Calculated properties

When an O atom (bonded to 2 In and 1 Ga at 1.84 to 2.12 Å) in amorphous 4:2:3 indium-gallium-zinc oxide (defect-free, quenched sample 5) is calculated with HSE06 on r2SCAN geometries (remark: such values missed their lab check; a learned potential made the glass), the C_Q (e²qQ/h) of ¹⁷O is 4.98 MHz.
We ran transition-state theory on rev-vdW-DF2//r2SCAN+rVV10 on the reaction O-[C3H9Si]* + HfCl4 → O-HfCl3* + [C3H9Si]Cl at a full inhibitor layer of (dimethylamino)trimethylsilane (bound by SiMe3(NMe2) + H* → SiC3H9* + C2H7N; 2.7 per nm²) on OH-terminated a-WO3 (4.1 OH/nm²) as a model for tungsten native oxide (1.46 nm² cell, gas at 10 Pa) (remark: not checked against measurements; from a constrained structure, not a true saddle; one patch of a glass that a learned potential made; with estimated vibrations) and found that its decadic logarithm of the rate coefficient in s⁻¹ for reaction out of the adsorbed state at 250 °C is -9.0.
We ran PBE0-D3(BJ)//ωB97X-D3(BJ) on the removal of O2CH from gaseous SnCl3(O2CH) to leave SnCl3 (remark: not checked against measurements) and found that its ΔE_diss(0 K) is 3.38 eV.
We ran r2SCAN+rVV10 on the added Cu atom (originally bonded to 3 Cu) carrying 1 Br on Cu(111) slab with an adatom (1.37 nm² cell) and found that its Bader charge on Cu is 0.23 e, its outward displacement of the Cu atom is -0.02 Å, its shortest Cu–surface bond length is 2.36 Å and its number of remaining Cu–surface bonds is 3.
We ran r2SCAN+rVV10 on amorphous HfO2 after Br-for-OH substitution at 5.0 nm⁻², from an initial OH coverage of 6.7 nm⁻² (1.20 nm² cell) (remark: a rebuilt layer, which a real surface needn't reach; from a provisional projection; one patch of a glass that a learned potential made) and found that its ICOHP_avg,before of retained Hf–O back bonds for surface Hf that ends up bonded to 1 added Br is -4.76 eV and its final-state average ICOHP of the unbroken back bonds to O of surface Hf atoms having 1 added Br neighbours is -4.68 eV.
We ran ωB97M-V//ωB97X-D3(BJ) on the electron-induced loss of a singly charged chlorine cation from gas-phase SnCl(NH2)2 leaving neutral Sn(NH2)2 and 2 free electrons (remark: not checked against measurements) and found that its Eth (thermochemical, 0 K) is 15.05 eV.
When H2S adsorbed on α-quartz SiO2(0001) with 9.7 geminal silanols per nm² (coverage 0.70 per nm², intact) is calculated with RPBE-D3//r2SCAN+rVV10 (remark: the same calculation in r2SCAN+rVV10 missed its lab check), the adsorption energy E_ads (negative = exothermic) is -0.21 eV.
We ran r2SCAN-D4//ωB97X-D3(BJ) on gaseous WCl5(OEt) (name: pentachloro(ethoxo)tungsten) (remark: not checked against measurements; the ion is at best metastable) and found that its adiabatic ionization energy is 9.52 eV.
When gaseous ZnEtPh (name: ethyl(phenyl)zinc) is calculated with r2SCAN-D4//ωB97X-D3(BJ) (remark: not checked against measurements), the VIE is 8.38 eV and the adiabatic ionization energy is 8.04 eV.
We ran HSE06 (partly with r2SCAN force constants) + T-matrix and Boltzmann transport on Ti on Zn's site in wurtzite ZnO (P63mc) (charge +2, no free-carrier scattering, 1e20 defects/cm³, averaged over directions) (remark: the same calculation in r2SCAN missed its lab check on dopants that give free carriers; the defect's scattering is probably a little low) and found that its thermal conductivity (lattice part, 200 K) is 64.5 W/mK, its thermal conductivity (lattice part, 400 K) is 30.1 W/mK and its thermal conductivity (lattice part, 600 K) is 19.1 W/mK.
When bis(ethylcyclopentadienyl)ruthenium adsorbed on a full inhibitor layer of trichloro(propyl)silane (bound by Si(nPr)Cl3 + H* → SiC3H7Cl2* + HCl; 2.6 per nm²) on amorphous Si3N4, surface groups: 4.3 NH2/nm² + 4.3 NH/nm² (1.16 nm² cell, gas at 10 Pa) is calculated with transition-state theory on optB88-vdW//r2SCAN+rVV10 (remark: not checked against measurements; one patch of a glass that a learned potential made; the slab has a lower form; with estimated vibrations), the log10 of the equilibrium site occupancy (fraction of sites) by the intact molecule at 250 °C, neglecting reactions is -3.8.
When H at an interstitial site near the interface between (001)-oriented silicon and its SiO2 overlayer in model 2 (5.3 Å into the amorphous SiO2 from interface 1, bonded to 1 O at charge +1, bonded to 1 Si at charge -1, Fermi level at the VBM of Si, against H2 molecules) is calculated with HISS (remark: one site in one model; its depth differs with its charge; not checked against measurements), the ΔEf, charge state -1 is 3.04 eV.